First-principles data

InGaZnO4 (amorphous, quench rate = 3 K/ps), O atom (bonded to 4 In; 3.82 Å from the defect) at an O vacancy holding two H (charge +2; as one H on metal and a hydroxyl; the missing O was bonded to 2 In and 2 Zn; nearest metals In at 2.1 Å, In at 2.1 Å, Zn at 2.2 Å, Zn at 2.5 Å and Ga at 3.4 Å)
functional: LAK on r2SCAN geometries
remark: such values missed their lab check; a learned potential made the glass; the sign means little, as η is near 1
C_Q (e²qQ/h) of ¹⁷O: -1.21 MHz

Co at the Σ9 (114)[1-10] symmetric tilt grain boundary in fcc Ir, substituting for Ir 1.6 Å from the boundary plane, one solute atom per 1.25 nm²
functional: r2SCAN
remark: this method missed its lab check
segregation energy ΔE_seg from a bulk Ir substitutional site (negative if bound): -0.10 eV

the reaction 5 MoH2Cp2(g) + Si3H8(g) → Mo5Si3(s) + 10 CpH(g) + 4 H2(g)
functional: optB88-vdW//rev-vdW-DF2
remark: this method missed its lab check, putting depositions too far uphill
ΔE_elec of reaction: -2.36 eV
reaction free energy at 200 °C with each gas at 1 bar: -7.78 eV
reaction free energy at 300 °C with each gas at 1 bar: -8.95 eV
reaction free energy at 400 °C with each gas at 1 bar: -10.09 eV

α-quartz SiO2(0001) with 9.7 F per nm², etch step (*O)2SiF2 + F(g) → (*O)SiF3 + *O• (F• breaking the Si-O back bond, from the Si side), 1.44 nm² cell
functional: rev-vdW-DF2//r2SCAN+rVV10
remark: r2SCAN+rVV10 missed its lab check on barriers; semilocal DFT tends to lower or remove radicals' barriers
intrinsic activation energy (relative to the adsorbed reactant): 0.10 eV
energy of the transition state relative to the isolated reactants: -0.37 eV
activation barrier in the reverse direction: 0.45 eV

gas-phase dissociative ionization e⁻ + Sn(dmae)2 → Sn(dmae)⁺ + dmae + 2 e⁻, dmae: 2-dimethylaminoethoxo
functional: B2GP-PLYP-D3(BJ)//ωB97X-D3(BJ)
remark: not checked against measurements
minimum energy thermochemically required for the reaction at 0 K: 9.52 eV

monoclinic HfO2, S on the O site adjacent to an interstitial H atom, ground-state configuration in each charge state
functional: HSE06
remark: not checked against measurements
thermodynamic transition level ε(+3/+1) relative to the valence band maximum at a hydrostatic volumetric strain of -1.5%: 1.809 eV
thermodynamic transition level ε(+3/+1) relative to the valence band maximum at a hydrostatic volumetric strain of +1.5%: 1.898 eV
ε(+3/+1) − E_VBM at -2% biaxial (001) strain: 1.996 eV
ε(+3/+1) − E_VBM at +2% biaxial (001) strain: 1.791 eV
thermodynamic transition level ε(+3/+1) relative to the valence band maximum, uniaxial stress along [100] giving -1% strain: 1.850 eV
thermodynamic transition level ε(+3/+1) relative to the valence band maximum, uniaxial stress along [100] giving +1% strain: 1.853 eV

a-In–Ga–Zn–O with cation ratio In:Ga:Zn = 3:1:2, O atom (bonded to 2 In and 1 Ga; 2.79 Å from the defect) at interstitial H (charge -1; as a hydroxyl; nearest metals Ga at 2.3 Å, In at 2.6 Å, In at 2.8 Å, In at 2.8 Å and Ga at 3.0 Å)
functional: LAK on r2SCAN geometries
remark: such values missed their lab check; a learned potential made the glass; it may ionize in a larger cell; metals trap two of the electrons, and in HSE06 such forms are almost never as stable as charge +1
C_Q (e²qQ/h) of ¹⁷O: 3.95 MHz

β-phase Si3N4 (0001) surface with areal densities of 6.0 NH2/nm² and 6.0 NH/nm², band of the twist of NH2 bonded to Hf and Si (mixed with the rock of NH2 bonded to Hf and Si; the lower in wavenumber of 2 such; one mode per cell) at the reacting site after the step N-H* + N-Hf(NH2)3* → (N)2Hf(NH2)2* + NH3 (earlier: HfCl4 binds at N-H and loses Cl as HCl, then NH3 replaces the grafted group's Cl with NH2, releasing HCl (three times)), cell area 1.5 nm²
functional: PBEsol
remark: such values missed their lab check in r2SCAN+rVV10; the product may have lower forms
harmonic frequency ω: 872 cm-1